DFT results

[r2SCAN meta-GGA] CsCl-type KH (space group Pm-3m) (remark: without LO-TO splitting): highest zone-center phonon = 432 cm-1
[HSE12] V4GaSnC2 (space group P-6m2) (remark: without LO-TO splitting): highest zone-center phonon = 684 cm-1
[PET-OMat-S (machine-learned potential)] intermetallic Ta2VMoGa2 (space group P-4m2) (remark: without LO-TO splitting): highest zone-center phonon = 284 cm-1
[DFT (PBEsol)] K3TaS2Se2 (space group Fmm2), constrained to the Rb3TaS2Se2 lattice (remark: without LO-TO splitting): highest zone-center phonon = 422 cm-1
[DFT (PBEsol)] niobium tungsten molybdenum carbide Nb2WMoC4 (space group Cm) (remark: without LO-TO splitting): highest zone-center phonon = 656 cm-1
[PET-OMat-S+D3(BJ) (machine-learned potential)] cadmium mercury zinc sulfide CdHgZn2S4 (space group P-42m) (remark: without LO-TO splitting): highest zone-center phonon = 304 cm-1
[r2SCAN meta-GGA] Cd2GeSe4 (space group I-42m), under biaxial strain of +2.4% in the (001) plane, other dimensions fixed (remark: without LO-TO splitting): highest zone-center phonon = 275 cm-1
[MACE-MPA-0 (machine-learned potential)] Cs2RbNi3H9 (space group R-3m) (remark: without LO-TO splitting): highest zone-center phonon = 1363 cm-1
[DFT-LDA] ScIr2In (space group Fm-3m) (remark: without LO-TO splitting): highest zone-center phonon = 258 cm-1
[r2SCAN meta-GGA] Ti3Pt2CoAl3 (space group P-62m) (remark: without LO-TO splitting): highest zone-center phonon = 366 cm-1
[r2SCAN meta-GGA] mercury zinc tin telluride HgZn2Sn2Te5 (space group Imm2) (remark: without LO-TO splitting): highest zone-center phonon = 130 cm-1
[PET-OMat-S (machine-learned potential)] intermetallic Ti4MoCo3 (space group P4/mmm) (remark: without LO-TO splitting): highest zone-center phonon = 314 cm-1
[r2SCAN meta-GGA] In5NP4 (space group R3m), [0001] axis strained uniaxially by +3% (remark: without LO-TO splitting): highest zone-center phonon = 488 cm-1
[HSE06 hybrid DFT] zirconium tin oxide ZrSnO4 (space group I4_1md) (remark: without LO-TO splitting): highest zone-center phonon = 782 cm-1
[MACE-MPA-0 (machine-learned potential)] ScInTe2 (space group P63/mmc) (remark: without LO-TO splitting): highest zone-center phonon = 233 cm-1
[DFT (PBEsol)] Au3Ag (space group Pmm2), at 1.5 GPa (remark: without LO-TO splitting): highest zone-center phonon = 164 cm-1